Computed values

MgLa2Ni3Sb4 (P-4m2), neutral Ni vacancy (5-fold site), 30-atom cell by DFT-LDA => density of states within about 0.4 eV of the Fermi level 0.400 states/eV per atom
Nb2CuAl3 (P6_3/mmc), point defect Pd_Cu, 16.7% Pd substitution by r²SCAN => lattice constant a 5.141 Å, lattice constant c 7.960 Å, mean distance from the doped site to its 6 nearest neighbours 2.514 Å, change in volume per atom 0.615 %
VAu (P21/m), (010) surface, 8.2 Å film by PBEsol+D3(BJ)-ATM => surface energy 2.36 J/m²
Cs2PdS2 (Immm), point defect Cl_S, 1 out of 14 by HSE => substitution energy -0.14 eV
Ag2Al2SSe3 (C2), (100) surface, 16.3 Å film by HSE => surface energy 0.69 J/m²
RbSnBi (Cmc2_1) by PET-OMat-S+D3(BJ) (machine-learned potential) => volume 40.4 Å³ per atom
MgTiAu4 (P4/mmm), (101) facet, slab thickness = 12.7 Å by GGA-PBEsol => surface energy 1.65 J/m²
ordered NpOI0.5Br0.5 (Imma) by rev-vdW-DF2 => magnetic moment 1.33 μB per atom
InGaTe3 (C2) by WC => computed band gap 0.15 eV
Ba6PdAu2Ag (R3), point defect Ag_Au× (next to 6 Ba and 1 Pd), supercell of 30 atoms by HSE => density of states within about 0.4 eV of the Fermi level 0.591 states/eV per atom
H8CdCuO4Cl4 (P-1), neutral O vacancy (3-fold site), 36-atom cell by GGA-PBEsol => mean outward shift of the defect site's first shell of neighbours -0.649 Å, largest shift of a host atom 0.910 Å
Co2PtNi6 (C2/m) by r²SCAN => magnetic moment 0.93 μB per atom
PdFeOTe (P4/nmm), (100) facet, slab thickness = 7.7 Å by GGA-PBEsol => work function 4.63 eV
V2MoCr (Fm-3m), neutral vanadium on the Mo site, supercell of 32 atoms by MS-B86bl => density of states within about 0.4 eV of the Fermi level 1.040 states/eV per atom
Mg2Y3In (P4/mmm) by HSE (remark: doubtful: it includes the strain energy of another functional's geometry) => formation energy -0.32 eV per atom
PdCrO4 (I4_1md), (110) facet, slab thickness = 8.9 Å by r²SCAN => density of states within about 0.2 eV of the Fermi level 0.182 states/eV per atom, spin polarisation near the Fermi level 99.39 %, largest spin moment on one atom 1.872 μB